First-principles data

MACE-MPA-0 (machine-learned potential) run on TiTaNi2Al2Si2 (space group Pmm2) finished: VRH shear modulus G = 56.19 GPa, Young's modulus (Voigt–Reuss–Hill average) = 149.9 GPa, highest zone-center phonon frequency of the computed cell = 367.4 cm⁻¹, Hill-averaged Poisson ratio = 0.334, longitudinal wave velocity of the polycrystalline aggregate = 5.753 km s⁻¹, aggregate shear-wave velocity VS = 2.870 km s⁻¹
DFT-HSE06 run on HgMgSe4Zn2 (space group #8) finished: VRH shear modulus G = 20.98 GPa, Young's modulus (Voigt–Reuss–Hill average) = 55.76 GPa, Hill-averaged Poisson ratio = 0.329, longitudinal wave velocity of the polycrystalline aggregate = 3.878 km s⁻¹, aggregate shear-wave velocity VS = 1.958 km s⁻¹, θD from the mean sound velocity = 222.1 K
PET-OMat-S (machine-learned potential) run on C2Hf2Ti (space group #12) finished: VRH shear modulus G = 117.2 GPa, Young's modulus (Voigt–Reuss–Hill average) = 286.6 GPa, Hill-averaged Poisson ratio = 0.223, longitudinal wave velocity of the polycrystalline aggregate = 5.701 km s⁻¹, aggregate shear-wave velocity VS = 3.406 km s⁻¹, θD from the mean sound velocity = 464.5 K
PET-OMat-S (machine-learned potential) run on AuMnPd2 (space group #123) finished: VRH shear modulus G = 54.59 GPa, Young's modulus (Voigt–Reuss–Hill average) = 144.6 GPa, c11 = 188.9 GPa, c12 = 98.71 GPa, c13 = 120.8 GPa, c33 = 180.1 GPa
PET-OMat-S (machine-learned potential) run on FeN2Sr (space group #64) finished: VRH shear modulus G = 31.93 GPa, Young's modulus (Voigt–Reuss–Hill average) = 85.29 GPa, Hill-averaged Poisson ratio = 0.336, longitudinal wave velocity of the polycrystalline aggregate = 5.084 km s⁻¹, aggregate shear-wave velocity VS = 2.528 km s⁻¹, θD from the mean sound velocity = 348.4 K
DFT-PBEsol run on F6ReZn (space group #148) finished: VRH shear modulus G = 21.90 GPa, Young's modulus (Voigt–Reuss–Hill average) = 50.01 GPa, c11 = 44.77 GPa, c12 = -4.95 GPa, c13 = 23.43 GPa, c33 = 68.68 GPa
DFT-r2SCAN run on AuC2Na (space group #123) finished: VRH shear modulus G = 25.32 GPa, Young's modulus (Voigt–Reuss–Hill average) = 65.40 GPa, Hill-averaged Poisson ratio = 0.291
PET-OMAD-S (machine-learned potential) run on Mo3Ti5 (space group #25) (remark: doubtful: the cell is unstable against strain in DFT) finished: VRH shear modulus G = 31.53 GPa, Young's modulus (Voigt–Reuss–Hill average) = 87.71 GPa, Hill-averaged Poisson ratio = 0.391, longitudinal wave velocity of the polycrystalline aggregate = 5.048 km s⁻¹, aggregate shear-wave velocity VS = 2.137 km s⁻¹, θD from the mean sound velocity = 286.4 K
SevenNet-l3i5 (machine-learned potential) run on Ca2Al2SiGeO8F2 (space group C2) finished: VRH shear modulus G = 65.93 GPa, Young's modulus (Voigt–Reuss–Hill average) = 165.7 GPa, highest zone-center phonon frequency of the computed cell = 895.5 cm⁻¹, ΔE_mix vs. C2/c CaAlSiO4F and C2/c CaAlGeO4F = 3.517 meV atom⁻¹, Hill-averaged Poisson ratio = 0.257, longitudinal wave velocity of the polycrystalline aggregate = 7.462 km s⁻¹
PET-MAD-S 1.6 (machine-learned potential) run on AsB5Bi2P2 (space group #1) finished: VRH shear modulus G = 101.9 GPa, Young's modulus (Voigt–Reuss–Hill average) = 238.8 GPa, highest zone-center phonon frequency of the computed cell = 712.2 cm⁻¹, Hill-averaged Poisson ratio = 0.171, longitudinal wave velocity of the polycrystalline aggregate = 6.182 km s⁻¹, aggregate shear-wave velocity VS = 3.893 km s⁻¹
PET-OMat-S (machine-learned potential) run on Al3Mn4 (space group #139) finished: VRH shear modulus G = 107.5 GPa, Young's modulus (Voigt–Reuss–Hill average) = 262.5 GPa, c11 = 282.7 GPa, c12 = 99.59 GPa, c13 = 120.4 GPa, c33 = 185.8 GPa
SevenNet-l3i5 (machine-learned potential) run on AlCo3Hf2 (space group #194) finished: VRH shear modulus G = 35.50 GPa, Young's modulus (Voigt–Reuss–Hill average) = 99.58 GPa, c11 = 241.1 GPa, c12 = 117.1 GPa, c13 = 136.8 GPa, c33 = 279.8 GPa
PET-MAD-S 1.6+D3(BJ) (machine-learned potential) run on CaIrY (space group #216) finished: VRH shear modulus G = 10.79 GPa, Young's modulus (Voigt–Reuss–Hill average) = 30.74 GPa, c11 = 136.8 GPa, c12 = 32.89 GPa, c44 = 0.36 GPa, Hill-averaged Poisson ratio = 0.424
rigid-ion Morse (force field) run on Mg4NiO5 (space group #12) finished: VRH shear modulus G = 103.7 GPa, Young's modulus (Voigt–Reuss–Hill average) = 259.2 GPa, Hill-averaged Poisson ratio = 0.250, longitudinal wave velocity of the polycrystalline aggregate = 8.669 km s⁻¹, aggregate shear-wave velocity VS = 5.004 km s⁻¹, θD from the mean sound velocity = 782.0 K
MACE-MPA-0 (machine-learned potential) run on Cu2GaY2 (space group #15) finished: VRH shear modulus G = 24.43 GPa, Young's modulus (Voigt–Reuss–Hill average) = 65.91 GPa, Hill-averaged Poisson ratio = 0.349, longitudinal wave velocity of the polycrystalline aggregate = 4.112 km s⁻¹, aggregate shear-wave velocity VS = 1.980 km s⁻¹, θD from the mean sound velocity = 244.3 K
PET-OMat-S (machine-learned potential) run on CoNb4Ta4 (space group #139) finished: VRH shear modulus G = 37.55 GPa, Young's modulus (Voigt–Reuss–Hill average) = 105.5 GPa, c11 = 246.7 GPa, c12 = 145.6 GPa, c13 = 157.1 GPa, c33 = 244.1 GPa
MACE-MPA-0 (machine-learned potential) run on Fe2Pd6V (space group #69) finished: VRH shear modulus G = 68.32 GPa, Young's modulus (Voigt–Reuss–Hill average) = 179.6 GPa, Hill-averaged Poisson ratio = 0.315, longitudinal wave velocity of the polycrystalline aggregate = 4.973 km s⁻¹, aggregate shear-wave velocity VS = 2.586 km s⁻¹, θD from the mean sound velocity = 353.6 K
PET-OMAD-S (machine-learned potential) run on Pb3Sn2Se2Te3 (space group C2/m) finished: VRH shear modulus G = 21.06 GPa, Young's modulus (Voigt–Reuss–Hill average) = 54.55 GPa, Hill-averaged Poisson ratio = 0.295, longitudinal wave velocity of the polycrystalline aggregate = 3.078 km s⁻¹, aggregate shear-wave velocity VS = 1.660 km s⁻¹, θD from the mean sound velocity = 176.8 K
PET-OMat-S (machine-learned potential) run on La2CoAg (space group P21/m) (remark: doubtful: it relaxed to a cell whose proportions differ from the given one's by over 8%) finished: VRH shear modulus G = 8.86 GPa, Young's modulus (Voigt–Reuss–Hill average) = 24.96 GPa, Hill-averaged Poisson ratio = 0.409, longitudinal wave velocity of the polycrystalline aggregate = 2.838 km s⁻¹, aggregate shear-wave velocity VS = 1.112 km s⁻¹, θD from the mean sound velocity = 127.0 K
DFT-PBEsol run on BrCl6Cs2Cu (space group #139) finished: VRH shear modulus G = 7.02 GPa, Young's modulus (Voigt–Reuss–Hill average) = 18.31 GPa, c11 = 27.25 GPa, c12 = 20.09 GPa, c13 = 3.26 GPa
DFT-r2SCAN run on CoCrNi2 (space group #123) (remark: doubtful) finished: VRH shear modulus G = 103.7 GPa, Young's modulus (Voigt–Reuss–Hill average) = 265.4 GPa, c11 = 256.0 GPa, c12 = 182.9 GPa, c13 = 149.3 GPa, c33 = 329.7 GPa
PET-OMat-S (machine-learned potential) run on MoSiTa (space group #46) finished: VRH shear modulus G = 115.2 GPa, Young's modulus (Voigt–Reuss–Hill average) = 295.4 GPa, Hill-averaged Poisson ratio = 0.282, longitudinal wave velocity of the polycrystalline aggregate = 5.888 km s⁻¹, aggregate shear-wave velocity VS = 3.245 km s⁻¹, θD from the mean sound velocity = 432.5 K
PET-OMAD-S (machine-learned potential) run on Al7La6 (space group #166) finished: VRH shear modulus G = 21.62 GPa, Young's modulus (Voigt–Reuss–Hill average) = 56.87 GPa, c11 = 83.24 GPa, c12 = 34.72 GPa, c13 = 32.81 GPa, c33 = 95.63 GPa
PET-OMat-S (machine-learned potential) run on Ge2PtTi (space group #26) finished: VRH shear modulus G = 39.18 GPa, Young's modulus (Voigt–Reuss–Hill average) = 106.2 GPa, Hill-averaged Poisson ratio = 0.356, longitudinal wave velocity of the polycrystalline aggregate = 4.304 km s⁻¹, aggregate shear-wave velocity VS = 2.038 km s⁻¹, θD from the mean sound velocity = 265.1 K
PET-OMat-S (machine-learned potential) run on La4HfAs5 (space group I4) finished: VRH shear modulus G = 37.91 GPa, Young's modulus (Voigt–Reuss–Hill average) = 95.46 GPa, c11 = 154.8 GPa, c12 = 42.00 GPa, c13 = 22.81 GPa, c33 = 118.2 GPa
MACE-MPA-0 (machine-learned potential) run on TaPd2Au6 (space group C2/m) finished: VRH shear modulus G = 37.45 GPa, Young's modulus (Voigt–Reuss–Hill average) = 103.7 GPa, Hill-averaged Poisson ratio = 0.384, longitudinal wave velocity of the polycrystalline aggregate = 3.436 km s⁻¹, aggregate shear-wave velocity VS = 1.491 km s⁻¹, θD from the mean sound velocity = 194.0 K
EAM (force field) run on Fe4Co6NiPd5 (space group P-1) finished: VRH shear modulus G = 46.42 GPa, Young's modulus (Voigt–Reuss–Hill average) = 127.7 GPa, highest zone-center phonon frequency of the computed cell = 286.9 cm⁻¹, Hill-averaged Poisson ratio = 0.376, longitudinal wave velocity of the polycrystalline aggregate = 4.902 km s⁻¹, aggregate shear-wave velocity VS = 2.188 km s⁻¹
DFT-r2SCAN run on O3ScY (space group #31) finished: VRH shear modulus G = 62.42 GPa, Young's modulus (Voigt–Reuss–Hill average) = 165.5 GPa, ΔE_mix vs. Pnma Sc2O3 and Pnma Y2O3 = 35.53 meV atom⁻¹, aggregate shear-wave velocity VS = 3.471 km s⁻¹, θD from the mean sound velocity = 510.8 K
PET-OMAD-S (machine-learned potential) run on AlGaMo4W2 (space group #47) finished: VRH shear modulus G = 127.7 GPa, Young's modulus (Voigt–Reuss–Hill average) = 324.8 GPa, highest zone-center phonon frequency of the computed cell = 348.7 cm⁻¹, ΔE_mix vs. P42/mmc WMo2Al and P42/mmc WMo2Ga = -0.985 meV atom⁻¹, Hill-averaged Poisson ratio = 0.272, longitudinal wave velocity of the polycrystalline aggregate = 5.886 km s⁻¹
PET-OMat-S (machine-learned potential) run on In2MgSr8 (space group #71) finished: VRH shear modulus G = 8.53 GPa, Young's modulus (Voigt–Reuss–Hill average) = 21.64 GPa, Hill-averaged Poisson ratio = 0.268, longitudinal wave velocity of the polycrystalline aggregate = 2.810 km s⁻¹, aggregate shear-wave velocity VS = 1.582 km s⁻¹, θD from the mean sound velocity = 150.4 K
PET-OMAD-S (machine-learned potential) run on Nb8Ir (space group I4/mmm) finished: VRH shear modulus G = 47.38 GPa, Young's modulus (Voigt–Reuss–Hill average) = 130.1 GPa, c11 = 257.9 GPa, c12 = 123.0 GPa, c13 = 134.6 GPa, c33 = 238.4 GPa
MACE-MPA-0+D3(BJ) (machine-learned potential) run on Al2GaTe3 (space group #12) finished: VRH shear modulus G = 13.44 GPa, Young's modulus (Voigt–Reuss–Hill average) = 33.59 GPa, Hill-averaged Poisson ratio = 0.249